{"compound": "Cu substituting for Al at the Σ5 (210)[001] symmetric tilt grain boundary in CsCl-type RuAl", "system": "0.84 solute atoms per nm²", "method": "DFT-r2SCAN", "minimum Cu-Al distance [angstrom]": 2.38, "minimum Cu-Ru distance [angstrom]": 2.57, "normal expansion relative to the clean grain boundary [angstrom]": -0.01}